| compound | system | theory | remark | IR intensity per cell with the field normal to the surface [km/mol] |
|---|---|---|---|---|
| (101) surface of α-cristobalite SiO₂ with 4.9 Q³ silanols/nm² | band of the O-H stretch of weakly hydrogen-bonded OH bonded to Si (the higher in wavenumber of 2 such; one mode per cell) at the reacting site after the step La-O-H* + HfCl4 → La-O-HfCl3* + HCl (earlier: LaCp3 binds at O-H and loses Cp as CpH, then H2O replaces the grafted group's Cp with OH, releasing CpH (twice)), cell covering 1.6 square nanometres | r²SCAN+rVV10 | not checked against measurements; the product may have lower forms | 23 |